Calculated properties

Formula	Space group	System	Theory	Remark	Result
4H-SiC	P6_3mc, #186	N interstitial defect	r2SCAN with HSE06 band edges	a lower state may be missing; a charge may not be stable; the host's gap may be too narrow	transition level ε(2+/+) measured from the VBM 0.29 eV; transition level ε(2+/+) measured down from the CBM 2.85 eV
wurtzite BeO	-	Mo substituting for Be	G0W0@r2SCAN + r2SCAN relaxation energies	less sure for a partly filled d or f shell; an unsure finite-size correction; the carriers may be the host's own; a charge may not be stable; the host's gap may be too narrow; not converged with the cell's size; not checked against measurements	transition level ε(4+/3+) measured from the VBM 1.13 eV
Li interstitial inside the layer of free-standing monolayer 2H-MoSe2	-	-	hybrid DFT (HSE06)	the defect holds the carrier little better than the perfect sheet does; the same atoms are lower as another defect; such values missed their lab check	transition level ε(-/2-) measured from the VBM 2.32 eV; transition level ε(-/2-) measured down from the CBM -0.34 eV; charge-state transition energy E(-1/-2) on the absolute vacuum scale -3.41 eV
an adatom of K on free-standing monolayer 1T-ZrS2	-	-	dielectric-dependent range-separated hybrid r2SCAN	a shallow level, mostly set by the cell's size; depends on the cell's size; such values missed their lab check	transition level ε(+/0) measured from the VBM 2.21 eV; transition level ε(+/0) measured down from the CBM 0.65 eV; charge-state transition energy E(+1/0) on the absolute vacuum scale -5.29 eV
wurtzite GaN	P63mc	F on N's site next to a vacancy of Ga, net spin 1 μB at charge +2 and 2 μB at charge +1	DFT (r2SCAN)	the spin is unsure; may be a broken-symmetry spin state; one charge would lose its carrier to a band; this method missed its lab check	transition level ε(2+/+) measured from the VBM -0.11 eV; transition level ε(2+/+) measured down from the CBM 2.48 eV
wurtzite AlN	P63mc	Zr on Al's site next to a vacancy of N, in its lowest form at each charge	hybrid DFT (HSE06)	not checked against measurements	transition level ε(+/0) measured from the VBM 3.28 eV; pressure dependence of the (+1/0) level above EV, d(ET − EV)/dP 4 meV/GPa; pressure derivative of the (+1/0) level depth below the conduction-band minimum 40 meV/GPa
tetragonal PbTiO3	-	Cr substituting for Ti	DD-RSH-CAM	less sure for a partly filled d or f shell; a charge may not be stable; this method missed its lab check	transition level ε(+/0) measured from the VBM 0.05 eV; transition level ε(+/0) measured down from the CBM 3.83 eV
ZnO (zinc oxide)	-	Na interstitial defect	DD-RSH-CAM + a hydrogenic model with r2SCAN's band mass	a lower state may be missing; the host's gap may be too wide; this method missed its lab check	transition level ε(+/0) measured from the VBM 3.91 eV; transition level ε(+/0) measured down from the CBM 0.03 eV
interstitially incorporated Cu in amorphous Zr2Al2O7	-	mean over cells' lowest sites	HSE06 on r2SCAN geometries	not checked against measurements; a learned potential made the glass; charge or spin leaves the guest in some cells	transition level ε(+/-) measured from the VBM 4.17 eV
Ru on Hf's site in free-standing monolayer 1T-HfS2	-	-	rev-vdW-DF2	an unsure charge correction; such values missed their lab check	transition level ε(2+/+) measured from the VBM -1.13 eV; transition level ε(2+/+) measured down from the CBM 2.35 eV; charge-state transition energy E(+2/+1) on the absolute vacuum scale -7.65 eV
interstitially incorporated In in amorphous Al3O3N	-	mean over cells' lowest sites	DFT (r2SCAN)	not checked against measurements; a learned potential made the glass	transition level ε(3+/+) measured from the VBM 1.65 eV
ScAl7N8	Cm	interstitial B, an ordered alloy	G0W0@r2SCAN + r2SCAN relaxation energies	a lower state may be missing; the host's gap may be too narrow; not converged with the cell's size; not checked against measurements	transition level ε(2+/+) measured from the VBM 3.28 eV